Within r2SCAN+rVV10, Ti3MnPd4 (P4/mmm, tetragonal) (biaxially strained by -2.4% in the (001) plane) is found to have a DOS within ~0.2 eV of EF of 0.547 states/eV per atom.